DFT results

Task: estimate the HSE06 hybrid DFT result for a ScCo(110) slab in Pm$\bar{3}$m, cubic (10.9-Å-thick slab).
Answer: largest local magnetic moment (spin contribution) 1.642 μB

Task: estimate the HISS result for the (010) surface plane of CuGeO$_3$ (copper metagermanate) in P2$_1$/c, monoclinic (6.8-Å-thick slab).
Answer: largest local magnetic moment (spin contribution) 0.765 μB